First-principles data

decomposition of adsorbed Hf(NH)I2 to adsorbed HfI2 and adsorbed NH on Hf/N-terminated HfN(100) by r2SCAN+rVV10//rev-vdW-DF2 (remark: this method puts whole depositions too far uphill; the program warned about an electronic state) -> ΔE of reaction with adsorbates at infinite separation 1.68 eV